second transition state in the aqueous cleavage of the Si-Si bond of Si(OH)3-SiH3 (a cluster model of silicon) by water, 1 further explicit water, in pure water, associative path; at this point: Si-Si breaks and H transfer | B3LYP-D4/C-PCM | Si(central)–Si(leaving) bond length 3.296 Å | imaginary-mode frequency ν_i (magnitude) 132 cm^-1
Pb-doped monoclinic HfO2 (P21/c) with Pb on 9.38% of cation sites and charge-compensating vacancies on 4.69% of O sites, stress-free, one quasi-random Hf29Pb3O61 cell | LDA (remark: not checked against measurements) | pseudocubic lattice parameter, shortest axis 5.012 Å | length of the middle pseudocubic axis 5.184 Å | longest pseudocubic axis 5.227 Å
interstitial hydrogen in amorphous indium gallium zinc oxide (In:Ga:Zn = 2:1:3), 162-atom sample no. 4, Fermi level at the conduction band minimum, against ½H2 | HISS (remark: a learned potential made the glass; the activation energy is too high, to judge by measurements; the highest saddle's energy is only estimated) | formation plus migration energy for long-range diffusion, from the lowest-energy site, charge state +1 0.28 eV
low-density a-InGaZnO4 model with ρ = 5.24 g·cm⁻³, O atom (bonded to 2 In and 1 Ga; 3.54 Å from the defect) at interstitial H (charge +1; as a hydroxyl; nearest metals Zn at 2.5 Å, In at 2.7 Å, Ga at 3.2 Å, Ga at 3.4 Å and Zn at 3.5 Å) | HSE06 on r2SCAN geometries (remark: such values missed their lab check; a learned potential made the glass) | ¹⁷O quadrupole coupling constant (C_Q) 4.28 MHz